HgSb2 in P-3m1 / HSE06 with spin-orbit coupling / theoretical bandgap energy: 0.00 eV
ordered TiGa0.5Al0.5 in P4/mmm / DFT-HSE06 / theoretical bandgap energy: 0.00 eV
Cr4SnS8 in F-43m / DFT-HSE06 / theoretical bandgap energy: 0.90 eV
Ag4(SO4)Se in P213 / DD-r2SCANH with spin-orbit coupling / theoretical bandgap energy: 1.27 eV
MgGa2GeN4 in Pmn21 / DFT-HSE06 / theoretical bandgap energy: 3.64 eV
In2TiO5 in Pnma / r2SCANh / theoretical bandgap energy: 3.61 eV
K2AuSb in Cmcm / DFT-HSE06 / theoretical bandgap energy: 1.47 eV
CuTi2O2(PO4)2 in P21/c / r2SCAN+U / theoretical bandgap energy: 2.37 eV